Computed values

tetragonal InLaY₂ (space group #123) by r²SCAN => frequency of the lowest Γ-point optical mode (negative values denote imaginary frequencies) 75.95 cm⁻¹
orthorhombic AuPtRuV (space group #47), (100) in-plane biaxial strain of -3% by GGA-PBEsol (remark: without LO-TO splitting) => highest Γ-point phonon frequency 242 cm⁻¹